Within r²SCAN, AlGa5Mn6 (Cmmm) is found to have a G of 68.8 GPa, an elastic modulus (E) of 168 GPa, a Poisson's ratio (μ) of 0.22, a ρ of 6.93 g/cm³, a K of 101 GPa and an A^U of 0.44.